DFT results

When RbLi2P (R-3m) is calculated with PBEsol, the electron effective mass is 0.21 electron masses. When Ge1 O8 Zr3 (Pmmm) is calculated with HSE06, the electron effective mass is 0.39 electron masses. When Mg2ZnCdSe4 (Cm) is calculated with r2SCAN, the electron effective mass is 0.17 electron masses. When Cu1 K1 Li2 O2 (I4/mmm) is calculated with HSE06, the electron effective mass is 0.81 electron masses. We ran r2SCAN on Ag3 Br4 Cs1 (Pm3̄m) and found that its electron effective mass is 0.26 electron masses. We ran WC on MgBeGeSiAs4 (I-4) and found that its electron effective mass is 0.31 electron masses. When Al2 Ru1 Ti1 (F4̄3m) is calculated with PBEsol, the electron effective mass is 0.42 electron masses. We ran mTASK on As2 In5 P2 Sb1 (Imm2) and found that its electron effective mass is 0.05 electron masses. We ran mTASK on NaHClBr (Cm) and found that its electron effective mass is 1.26 electron masses. When C4 Ca1 Hg1 N4 S4 (I4̄) is calculated with HSE06, the electron effective mass is 1.51 electron masses. We ran AK13 on Ca1 Cu2 S4 Si1 (I4̄2m) and found that its electron effective mass is 1.23 electron masses. We ran rMS-RPBEl on Al1 Ga1 In2 S1 Se3 (Cm) and found that its electron effective mass is 0.20 electron masses.